Simulation summary

crystal  space group  method  result
InSc  P4/mmm  r2SCAN meta-GGA  density 5.96 g/cc; energy above the convex hull of competing phases -62 meV per atom; cohesive energy 3.77 eV per atom; density of states at the Fermi energy 0.54 per eV per atom
cubic Cs₃Sb  Fm3̄m  r2SCAN meta-GGA  average volume per atom 49.0 Å^3/atom
MgHfF6  Fm-3m  r2SCAN meta-GGA  heat of formation -4.00 eV per atom
AcAg₂BS₄  I4̄2m  HSE06 hybrid DFT  calculated band gap 1.55 eV